Simulation summary

Crystal  Symmetry  Method  Number of 3p electrons per phosphorus atom in filled states  Occupied P 3p band center relative to the Fermi level [eV]
NaLaCo4P4  P4/mmm  r²SCAN  3.7  -4.63